Calculated properties

| formula | space group | case | functional | computed band gap [eV] |
|---|---|---|---|---|
| triclinic C32H34N2O2S2 | P-1, #2 | under an applied pressure of 4.5 GPa | HSE06+D3(BJ) | 1.42 |
| monoclinic ScLuNa2Te4 | P2/m, #10 | - | B1WC | 1.62 |
| trigonal ordered Mg0.125Zn0.875O | P3m1, #156 | - | HSE06 | 2.79 |
| hexagonal Ni3Sb | P63/mmc, #194 | - | HSEsol | 0.00 |
| K2TaCl6 | Fm-3m | +0.5% biaxial strain in the (110) plane | LDA | 0.00 |
| tetragonal CoIrFe4Ge2 | P-4m2, #115 | - | PBEsol+DMFT | 0.00 |
| rhombohedral cadmium hafnate | R32, #155 | R3 ordering, 12% unlike pairs | B3LYP | 2.69 |
| tetragonal strontium peroxide | I4/mmm, #139 | uniaxial strain ε = +2% along [100] | HSE06 | 4.49 |